DFT results

| compound | space group | case | method | remark | defect formation energy at mid-gap [eV] | most stable charge state with the Fermi level at midgap [e] |
|---|---|---|---|---|---|---|
| cubic AlGa3P4 | #215 | Zn dopant on a Ga site (ZnGa), ordered structure, atoms exchanged with the bulk elements | r²SCAN with HSE06 band edges | not checked against measurements | 0.40 | -1 |
| ferroelectric strontium bismuth tantalum oxide | - | Ar in an interstitial position (Ar_{i}), each chemical potential set to the energy per atom of the pure element | rev-vdW-DF2 with HSE06 band edges | a lower state may be missing; not checked against measurements | 3.79 | 0.00 |